With r2SCAN meta-GGA, we obtain for hexagonal close-packed Na an electronic DOS in a window of about ±0.2 eV centered on the Fermi energy of 0.456 states/eV per atom and a Fermi-surface average of vF of 10.91 10⁵ m/s.
Calculations on the vanadium hafnium tantalum carbide VHfTaC₃ [P-3m1] (-0.8% strain applied along the [0001] axis) with DFT (PBE) yield an electronic DOS in a window of about ±0.4 eV centered on the Fermi energy of 0.338 states/eV per atom, a total energy per atom referenced to zero strain of 1.033 meV/atom and a uniaxial stress (+ tensile, − compressive) of -3.553 GPa.